solid FePb2(hfac)6, molecular crystal, s.g. P1̄, 1 formula unit per primitive cell, crystallographic disorder resolved into an ordered model by r2SCAN-D4//rev-vdW-DF2 (remark: the same calculation in rev-vdW-DF2 missed its lab check on differences between like compounds; melting and decomposition are ignored; this method overstates metal-organics' vapor pressures, on average over tenfold; a very soft mode may overstate the entropy and pressure) → common logarithm of the equilibrium vapor pressure in Pa at 25 °C -11.9, common logarithm of the equilibrium vapor pressure in Pa at 175 °C -0.2, common logarithm of the equilibrium vapor pressure in Pa at 225 °C 2.1, common logarithm of the equilibrium vapor pressure in Pa at 275 °C 3.9, sublimation temperature T_sub at a vapour pressure of 1 mmHg 499 K